With MS-B86bl, we obtain for As2GaIn2Sb (space group P-3m1, trigonal) a density of states within about 0.4 eV of the Fermi level of 0.470 states/eV per atom.
Calculations on Zr substituting for Y in Ba2CaYTe4 (space group P2/m) (1 in 4) with r2SCAN+rVV10 yield a density of states within about 0.4 eV of the Fermi level of 0.344 states/eV per atom.
With r2SCAN+D3(BJ)-ATM, we obtain for the Ar_i^{×} defect in Cs2I6NaV (space group P-3m1, trigonal) (30-atom cell) (remark: doubtful: the cells may be in different spin or electronic states, so their differences needn't come from the stated change) a density of states within about 0.4 eV of the Fermi level of 0.109 states/eV per atom.
Calculations on the V_C^{×} defect in CSnY2 (space group R-3m, rhombohedral) (28-atom cell) with r2SCAN+SOC yield a density of states within about 0.4 eV of the Fermi level of 0.363 states/eV per atom.